Computed values

transition-state theory on rev-vdW-DF2//r2SCAN+rVV10 predicts that the reaction [C2H5O]* + MoF6 → F* + [C2H5O]MoF5 at a full inhibitor layer of ethanol (bound by EtOH → C2H5O* + ½ H2; 6.7 per nm²) on bare W(110) (1.48 nm² cell, gas at 10 Pa) (remark: not checked against measurements; from a constrained structure, not a true saddle; the adsorbed precursor is ionized, so this holds only at about one per cell; the top may be a constrained point on the way into the layer; with estimated vibrations) has a log10 of the rate constant from the adsorbed state in s⁻¹ at 400 °C of -0.4.